## rock-salt ZrN [Fm-3m]
r2SCAN+rVV10 results
density of states within about 0.4 eV of the Fermi energy: 0.311 states/eV per atom

## trigonal Al3B5N8 [P3m1], at a pressure of 1 GPa
r2SCAN results
density of states within about 0.4 eV of the Fermi energy: 0.164 states/eV per atom

## TaMo3S8 [P-6m2], -1.5% biaxial strain in the (0001) plane, other dimensions held
r2SCAN+D3(BJ) results
density of states within about 0.4 eV of the Fermi energy: 0.164 states/eV per atom
strain energy: 7.578 meV/atom
average in-plane stress (tensile positive): -4.600 GPa

## cubic Ba4Bi3 [I-43d], (111) biaxial strain, ε = +1.5%
PW91 results
remark: doubtful
density of states within about 0.4 eV of the Fermi energy: 0.613 states/eV per atom

## WNbAl10 [P312], -2% uniaxial strain along [0001]
rev-vdW-DF2 results
remark: doubtful
density of states within about 0.4 eV of the Fermi energy: 0.297 states/eV per atom

## Sr3Pt2O7 [C2/m]
PBE results
density of states within about 0.4 eV of the Fermi energy: 0.203 states/eV per atom

## trigonal Zr2WMoS8 [P3m1], at a pressure of 1 GPa
PBE+D3(BJ) results
remark: doubtful
density of states within about 0.4 eV of the Fermi energy: 0.160 states/eV per atom

## B2 MnAu, (111) biaxial strain, ε = -3%
WC results
density of states within about 0.4 eV of the Fermi energy: 0.592 states/eV per atom
maximum site-projected spin moment: 3.838 Bohr magnetons
measured: unstrained MnAu (phase not stated): ordered moment = 4.6 μB (for Mn, neutron diffraction)